First-principles data

crystal, space group, system, functional, remark, result
IrO2, P42/mnm, -2% uniaxial strain along [110], mBEEF, -, "density of states within about 0.2 eV of the Fermi level 0.468 states/eV per atom; energy relative to the unstrained cell 6.946 meV/atom; uniaxial stress, positive in tension -10.17 GPa"
Bi3ScS3Te3, Pm, -, PET-OMat-S+D3(BJ) (machine-learned potential), -, shear modulus (Hill average) 20.35 GPa; Young's modulus (Hill average) 51.33 GPa; Poisson's ratio (Hill average) 0.261
Ti2InZn, P4/mmm, -, r²SCAN, -, "density of states within about 0.2 eV of the Fermi level 1.056 states/eV per atom; mean Fermi velocity 2.389 10⁵ m/s; Drude plasma energy (mean over directions) 3.520 eV; Drude plasma energy (in the basal plane) 3.862 eV; Drude plasma energy (along c) 2.711 eV; resistivity times mean free path, ρλ (mean over directions) 11.26 10⁻¹⁶ Ω m²"
Ti3PtS4Se2Te2, P1, -, PET-OMat-S+D3(BJ) (machine-learned potential), -, formation energy -0.96 eV per atom
Co2AlGe2, P-3m1, -, SevenNet-l3i5 (machine-learned potential), without LO-TO splitting, highest zone-center phonon frequency 282 cm⁻¹
AlSiP, P3m1, "biaxially strained by -4.5% in the (0001) plane, cell otherwise fixed", r²SCAN, -, mean distance to the nearest neighbour 2.277 Å; shortest distance from Si to its first shell of neighbours 2.244 Å; longest distance from Si to its first shell of neighbours 2.425 Å
TiPtCu2, Cmcm, -, r²SCAN, -, volume 13.5 Å³ per atom
Ba2Ag5LaSe5S, Cm, -1% biaxial strain parallel to (010), PBEsol, -, volume 24.5 Å³ per atom
HfNiGa, I4mm, -, HSE06, -, bulk modulus 144 GPa
AlSnTe3, P-31m, +1% biaxial strain parallel to (0001), LDA, -, "energy relative to the unstrained cell 1.908 meV/atom; mean in-plane stress, positive in tension 1.049 GPa"
RbSiH2, C2, -, HSE06, -, bulk modulus 9 GPa
In3AlSb4, Pmm2, -, HSE06, -, volume 33.5 Å³ per atom
Hf3VN4, Pmmm, using the Hf3TiN4 cell parameters, r²SCAN, -, density of states within about 0.2 eV of the Fermi level 0.234 states/eV per atom; spin polarisation near the Fermi level -14.70 %; largest spin moment on one atom 1.966 μB
Rb2Li2SSe, P4mm, using the K2Li2SSe cell parameters, PBEsol, -, mean distance to the nearest neighbour 2.757 Å; mean distance from the Rb site to its first shell of neighbours 3.389 Å
MgLaLuSiO6, R3, -, HSE06, -, computed smallest direct gap 7.009 eV
Li2CdGeSe2Te2, C2, -, PBEsol, -, hole mass (harmonic mean over directions) 0.423 m_e
MoNi2Ga, P4/mmm, on the lattice of MoNi2Al, WC, -, density of states within about 0.2 eV of the Fermi level 0.864 states/eV per atom
Zr3TiSe8, Cm, -, HSE06, -, computed band gap 1.16 eV
BaSrMgAs2, Cmc21, -, SG4, doubtful, static dielectric constant 16.8
In6AsP2Sb3, C2/m, -, r²SCAN+SOC, -, formation energy -0.08 eV per atom
TaRuP, F-43m, -, r²SCAN, -, computed band gap 0.77 eV
InGa2N3, I-4m2, uniaxial [001] strain of -1.5%, SCAN+rVV10, -, "energy relative to the unstrained cell 1.337 meV/atom; uniaxial stress, positive in tension -2.138 GPa"
Au3InBi2, I4/mmm, -, PBEsol, without LO-TO splitting, highest zone-center phonon frequency 126 cm⁻¹
Ta2W3Nb2, R-3m, -, PBEsol+DMFT, -, largest lasting moment of a d shell in the paramagnet 0.091 μB; largest instantaneous moment of a d shell 1.714 μB; mass enhancement of the quasiparticles 1.029
Pt2SiGe3, P3m1, -, PET-OMat-S (machine-learned potential), -, volume 22.2 Å³ per atom
Zr4C2SbP, P-6m2, -, r²SCAN, -, resistivity from phonons at 300 K (in the basal plane) 65.75 μΩ cm; resistivity from phonons at 300 K (along c) 585.4 μΩ cm; electron-phonon coupling constant λ 0.914; electrons' mean free path at 300 K 2.460 nm
Ba2ZnCd3O6, C2, -, r²SCAN, -, highest zone-centre vibration of the computed cell 558.4 cm⁻¹
V5Zn, Cmmm, using the V5Au cell parameters, r²SCAN, -, density of states within about 0.2 eV of the Fermi level 0.999 states/eV per atom
SrCu2SiS4, I-42m, +2.4% biaxial strain in the (001) plane, r²SCAN, -, "energy relative to the unstrained cell 5.876 meV/atom; mean in-plane stress, positive in tension 2.066 GPa"
CaGe, Cmcm, +3% biaxial strain parallel to (001), r²SCAN+SOC, -, volume 25.8 Å³ per atom
MgCdS2, R3m, "+1.5% biaxial strain in the (0001) plane, other dimensions held", LDA, -, "energy relative to the unstrained cell 4.318 meV/atom; mean in-plane stress, positive in tension 2.121 GPa"
Li2AgBiS4, I-42m, -, optPBE-vdW, -, hole mass (harmonic mean over directions) 0.364 m_e